## H$_{4}$Li$_{2}$Pt in I4/mmm, tetragonal
GGA-PBE results
static ε$_{r}$: 10.4

## PtS$_{2}$Se$_{2}$Sn, freestanding sheet
WC results
valence band maximum below the vacuum level: 5.89 eV